Calculations on tetragonal Pd8Zn in I4/mmm, no. 139 with r²SCAN (remark: metallic, and in good metals electrons carry most of the heat) yield a bulk over shear modulus of 3.66, a longitudinal sound speed of 4.63 km/s, a transverse sound speed of 2.07 km/s, a mean sound speed of 2.34 km/s, a Debye temperature of 284 K and a minimum lattice thermal conductivity of 0.81 W/(m K).

With r²SCAN+rVV10 shifted to the HSE06 gap, we obtain for monoclinic SrAsS3 in P2_1/c, no. 14 a refractive index at long wavelengths of 2.34, an electronic permittivity of 5.46, a refractive index at 589 nm of 2.47, a birefringence at long wavelengths of 0.053, a birefringence at 589 nm of 0.059 and a Abbe number of 13.

Calculations on monoclinic C22H16O2 in Pc, no. 7 with r²SCAN+rVV10 yield a mean Bader charge (C) of 0.06 e, a mean Bader charge (H) of 0.07 e and a mean Bader charge (O) of -1.20 e.

With r²SCAN+rVV10, we obtain for rhombohedral K3Pu3SbSe8 in R-3m, no. 166 a volume of 31.1 Å³ per atom.

Calculations on triclinic C19H14NP in P-1, no. 2 with r²SCAN+rVV10 shifted to the HSE06 gap yield a refractive index at 589 nm (at 8° from c) of 1.81, a refractive index at 589 nm (nearly perpendicular to the bc plane) of 1.92 and a refractive index at 589 nm (at 23° from b) of 2.03.

Calculations on LaZrNi2P2 in P-3m1 with r²SCAN yield an elastic constant (C11) of 269 GPa, an elastic constant (C12) of 115 GPa, an elastic constant (C13) of 86.6 GPa, an elastic constant (C33) of 204 GPa, an elastic constant (C44) of 71.8 GPa and an elastic constant (C14) of 5.7 GPa.

With r²SCAN, we obtain for tetragonal Y2CrAuC in P4/mmm, no. 123 an electrons per atom (filled shells, C 2p) of 3.4 and a band centre from the Fermi level (filled shells, C 2p) of -2.86 eV.

Calculations on rhombohedral Cs6OCl4 in R-3c, no. 167 with r²SCAN+rVV10 yield an electron density of states mass of 0.43 m_e, an effective density of conduction states at 300 K of 7e+18 per cm³, a distance to the next conduction band of 0.76 eV, a hole mass of 27 m_e, a hole density of states mass of 21 m_e and an effective density of valence states at 300 K of 2.4e+21 per cm³.